r²SCAN+rVV10 predicts that hexagonal BiPd3Te2 (P6_3/mmc) has an energy of formation of -0.36 eV per atom.
vdW-DF3-opt2 gives trigonal TiNb2S6 (P-3m1) an energy of formation of -1.23 eV per atom.
r²SCANh predicts that orthorhombic Cs4NaLu3Ta2O12 (P2_12_12) has an energy of formation of -2.93 eV per atom.
r2SCAN predicts that LaSi3O2 (P-3m1) has an energy of formation of -1.93 eV per atom.
LDA gives hexagonal TlBi (P6_3/mmc) an energy of formation of 0.03 eV per atom.
r2SCAN gives tetragonal NaCa2ScO4 (I4/mmm) an energy of formation of -3.11 eV per atom.
r²SCAN+U gives monoclinic bismuth titanate an energy of formation of -2.32 eV per atom.
r²SCANh predicts that orthorhombic Zn3P4S (Pna2_1) has an energy of formation of -0.41 eV per atom.
r2SCAN gives hexagonal MgHf3B8 (P6/mmm) an energy of formation of -0.84 eV per atom.
r2SCAN predicts that Ba3BiN (P63/mmc) has an energy of formation of -1.04 eV per atom.
r2SCAN predicts that trigonal Tl2CuCdScTe4 (P3m1) has an energy of formation of -0.65 eV per atom.
r²SCAN+U gives monoclinic Er2Mo2O7 (P2_1) an energy of formation of -2.93 eV per atom.
HSE06 gives cubic Sr(NO3)2 (strontium nitrate) (Pa-3) an energy of formation of -1.09 eV per atom. In the lab, Sr(NO3)2 (Pa-3) shows a formation enthalpy of -978.2 kJ/mol (298 K).
HSEsol gives rhombohedral CoAl(BO3)2 (R-3) an energy of formation of -2.43 eV per atom.
r2SCAN gives tetragonal BaHfN2 (P4/nmm) an energy of formation of -1.57 eV per atom.
r2SCAN gives hexagonal ScTaN2 (P6_3/mmc) an energy of formation of -1.87 eV per atom.